Calculations on adsorbed atomic N on the (110) surface of wolfram (Im$\bar{3}$m) (unreconstructed vicinal (5 4 $\bar{1}$) surface, steps along [1$\bar{1}$1], terrace width 11.6 Å, one N per 8.2 Å of step length, N at a step site, bound to 2 step-edge and 1 step-foot W atoms) with PBEsol yield a height h above the ideal (unrelaxed) step edge of -0.01 angstrom, a signed horizontal distance from the ideal, unrelaxed step edge (downhill positive) of 1.16 angstrom and a shortest N-W interatomic distance of 1.94 angstrom.
Calculations on the Al$_3$Ta(110) surface reaction Ta(CH$_3$)$_3$Cl$_2$* → Ta(CH$_2$)(CH$_3$)$_2$Cl$_2$* + H* (Al-terminated slab, 17.2 at./nm² of preadsorbed Al) (simulation cell of 1.4 nm² in the surface plane) with harmonic transition-state theory on RPBE//rev-vdW-DF2 (remark: the barrier may be too high, as the path starts above the reactants' lowest state; a lower path, on which other bonds change too, may exist; may be too fast, as any rise to the separated fragments isn't counted) yield a log10 of the probability of reaction per surface impingement from the gas at 300 °C of -24.2.
With r2SCAN on r2SCAN+rVV10 geometries, we obtain for an O atom (in a molecule with no bond to the surface; bonded to H and C; accepting an H bond from N, donating an H bond to N) of intact adsorbed BuOH on β-Si3N4(0001) with 6.0 NH2 and 6.0 NH per nm² (coverage 0.67 per nm²) a net Bader charge of the oxygen atom in the ground state of -1.22 e, a Bader charge on O in the core-hole state, including the charge of the hole of -0.75 e and a ΔN$_{Bader}$ of the adsorbate (core-hole state minus ground state, overestimates charge transfer) of 0.13.
Calculations on Y-doped polar orthorhombic HfO$_2$ (Pca2₁) with Y on 6.25% of cation sites and charge-compensating vacancies on 1.56% of O sites ((111) film, +1% biaxial strain, Hf$_{30}$Y$_2$O$_{63}$ SQS cell, homogeneous polarization switching via the tetragonal phase) with HSE06 on r2SCAN+rVV10 geometries (remark: the tetragonal structure is distorted) yield a theoretical band gap E$_g$ (at the transition state) of 5.5 eV.
With r²SCAN, we obtain for a Zn atom (bonded to 4 O at 1.96 to 2.19 Å) in a-In-Zn-O (cation ratio In:Zn = 1:5) (quenched structure 6, no defects) (remark: such values missed their lab check; a learned potential made the glass) a ⁶⁷Zn quadrupole coupling C_Q (eQV_zz/h) of -14.6 MHz and a quadrupolar asymmetry parameter η$_Q$ of 0.75.
Calculations on solid Fe2(C4H8Se2)(CO)6 (C4H8Se2 has SMILES CC(C[Se-])C[Se-]) (molecular crystal, space group Pnma, 4 formula units per primitive cell) with r2SCAN+rVV10//rev-vdW-DF2 (remark: the same calculation in rev-vdW-DF2 missed its lab check on differences between like compounds; melting and decomposition are ignored) yield a log10 of the vapor pressure in Pa at 25 °C of -2.7, a log10 of the vapor pressure in Pa at 50 °C of -1.2, a log10 of the vapor pressure in Pa at 100 °C of 1.2, a log10 of the vapor pressure in Pa at 150 °C of 3.0 and a sublimation point at 1 Torr of 397 K.
Calculations on an O atom (bonded to 1 In, 1 Ga and 2 Zn at 1.88 to 2.20 Å) in a-InGaZnO$_4$ (cooling rate 3 K/ps) (quenched structure 6, no defects) with r²SCAN (remark: such values missed their lab check; a learned potential made the glass) yield a nuclear quadrupole coupling constant C_Q of ¹⁷O of 1.56 MHz and a quadrupolar asymmetry parameter η$_Q$ of 0.85.
Calculations on an O atom (neighbours Ga at 1.82 Å (which has 4 O), Ga at 1.93 Å (5 O), In at 2.19 Å (5 O), Zn at 2.31 Å (5 O); 2.58 Å from the defect) at an O vacancy (charge +2; the missing O was bonded to 2 In, 1 Ga and 1 Zn; nearest metals In at 2.3 Å, Zn at 2.3 Å, In at 2.9 Å, Ga at 2.9 Å and Ga at 3.4 Å) in amorphous In-Ga-Zn oxide (In:Ga:Zn = 2:3:1) with LAK on r2SCAN geometries (remark: such values missed their lab check; a learned potential made the glass) yield a nuclear quadrupole coupling constant C_Q of ¹⁷O of -2.89 MHz and a quadrupolar asymmetry parameter η$_Q$ of 0.68.
Calculations on the reaction O(surface) + 2 HCl(g) → 2 Cl(surface) + H2O(g) on initially bare, fully dehydroxylated (siloxane-bridged) α-quartz SiO$_2$(0001) after loss of 4.9 O/nm² and uptake of 2 Cl per O lost (lateral cell area of 1.44 nm²) with (RPA+rSE)@PBEsol//r2SCAN+rVV10 (remark: not checked against measurements; a rebuilt layer, which a real surface needn't reach) yield a coverage-averaged reaction energy, 0 → this coverage of -0.16 eV.
With HSE06, we obtain for C on O's site next to La on Hf's site in monoclinic HfO2 (P21/c) (charge 0, spin 1/2, on the O site with 4 Hf at a mean 2.20 Å, about C1 symmetry, nucleus: La with 6 O at 2.24 to 2.45 Å and 1 C at 2.56 Å, part of the defect, 2.56 Å from the atom with the most spin) a N↑ − N↓ in the atom's Voronoi cell of 0.027 electrons, a s-orbital spin population in the atom's PAW sphere of 0.001 electrons, an integrated p spin density inside the atomic PAW sphere of 0.006 electrons, a N$_d$↑ − N$_d$↓ in the atom's PAW sphere of 0.011 electrons and a f-projected spin magnetization within the atom's PAW sphere of 0.004 electrons.
Calculations on a Co-on-Ti substitution (CoTi) in anatase (titanium(IV) oxide) (charge +2, spin 3/2, about C1 symmetry, nucleus: O with 3 Ti at 1.91 to 2.00 Å, 4.19 Å from the atom with the most spin) with r2SCAN on HSE06 geometries (remark: a lower, rearranged state exists) yield a quadrupolar coupling constant χ of oxygen-17 of -0.96 MHz and a N↑ − N↓ in the atom's Voronoi cell of 0.033 electrons.
Calculations on the As–Ga complex (AsGa–GaAs) in zinc-blende gallium monoarsenide (charge -1, spin 1/2, about C3v symmetry, nucleus: Ga with 4 As at 2.45 to 2.46 Å, 9.32 Å from the atom with the most spin) with HSE06 (remark: this charge is never the stable one) yield a N↑ − N↓ in the atom's Voronoi cell of 0.001 electrons and a s-orbital spin population in the atom's PAW sphere of 0.001 electrons.
With r2SCAN+rVV10, we obtain for the etch step (*Ge)(*GeH)2Ge• + PF5(g) → (*Ge)(*GeH)2GeF + PF4(g) (the dangling bond taking F from PF5) on Ge(110), with one H on each top Ge atom (1.36 nm² cell) (remark: not checked against measurements) an E(separated products) − E(separated reactants) of 0.70 eV, an E(adsorbed products) − E(separated reactants) of 0.30 eV and a desorption energy of the gas-phase product of 0.40 eV.
With LAK on r2SCAN geometries, we obtain for Si3Ge (P-4m2) with B on 0.521% of the Si sites (1.9×10²⁰ cm⁻³) (ordered alloy, periodic array of neutral dopants, site beside 4 Si, at the undoped r2SCAN lattice, site symmetry -42m, no spin-orbit coupling) (remark: the same calculation in HSE06 missed its lab check; another form is close in energy, and other methods may prefer it) a theoretical ΔE$_g$ (undoped host, same hole density, jellium background) of 0.004 eV, an optical effective mass m*$_{opt}$ of the dopant-free host with as many holes and a uniform neutralizing background of 0.329 m_0 and a bare plasma frequency ω$_p$ of the pristine host at equal hole density in a uniform neutralising background of 0.889 eV.
Calculations on a Sr-on-Ga substitution (SrGa) in monoclinic gallium sesquioxide (charge 0, spin 1/2, on the Ga site with 6 O at a mean 2.00 Å, about C1 symmetry, nucleus: Sr with 7 O at 2.25 to 2.95 Å, part of the defect, 2.39 Å from the atom with the most spin) with HSE06 (remark: a lower, rearranged state exists) yield a ⁸⁷Sr QCC (eQV_zz/h) of 80.2 MHz, an electric field gradient asymmetry parameter of 0.42, a N↑ − N↓ in the atom's Voronoi cell of 0.012 electrons, a s-orbital spin population in the atom's PAW sphere of 0.001 electrons, an integrated p spin density inside the atomic PAW sphere of 0.009 electrons and a N$_d$↑ − N$_d$↓ in the atom's PAW sphere of 0.004 electrons.
Calculations on Si on Y's site next to a vacancy of O in cubic Y2O3 (Ia-3) (charge +1, C1 symmetry, local vibrational mode: the 2nd highest of 3) with r²SCAN (remark: its lab check passed, but had no case like this) yield a harm. freq. of 680 cm⁻¹ and a harmonic vibrational frequency with silicon-30 substituted for the defect's silicon-28 atom of 675 cm⁻¹.